HSE gives an O vacancy with added 2 H near the interface of amorphous SiO2 on amorphous InGaZnO4 (6.4 Å into the amorphous InGaZnO4 from interface 1) (remark: one site in one model; one charge is only metastable; the passivant doesn't stay bonded at the defect; includes a wider rearrangement of the stack; an unsure charge correction; its depth differs with its charge; this method missed its lab check) an Et − Ev (+4/+3), a-InGaZnO4 of 4.21 eV.